Calculated properties

formula & system & functional & remark & initial-state ΔBE(O 1s) vs. the O mean in the defect-free film [eV] & initial-state O 1s core-level binding energy shift relative to the same atom in the defect-free structure [eV] \\
\hline
am-InGaZnO$_{4}$ & O atom (bonded to 1 In, 2 Ga and 1 Zn; 3.36 Å from the defect) at an O vacancy holding one H (charge -1; as H on metal; the missing O was bonded to 1 In, 2 Ga and 1 Zn; nearest metals Ga at 2.0 Å, Zn at 2.0 Å, Ga at 2.2 Å, In at 2.4 Å and Zn at 3.3 Å) & r2SCAN & not checked against measurements; a learned potential made the glass; it may ionize in a larger cell; metals trap two of the electrons, and in HSE06 such forms are almost never as stable as charge +1; without the cell's charged background, about 0.2 eV higher per unit of positive charge; with the core hole its sign may differ & -0.41 & -0.15 \\